cadmium cyanamide (CdCN$_{2}$) [R-3m] by HSE06 -> theoretical largest energy gap near the Fermi level 3.647 eV, theoretical E$_{LUMO}$ − E$_{HOMO}$ 3.647 eV
La$_{2}$WO$_{6}$ [P2$_{1}$/c], neutral La vacancy, supercell size: 36 atoms by CAM-B3LYP -> theoretical largest energy gap near the Fermi level 5.612 eV, theoretical E$_{LUMO}$ − E$_{HOMO}$ 5.612 eV, total magnetic moment per cell 1 μB, largest single-site spin moment (m$_{max}$) 0.786 μB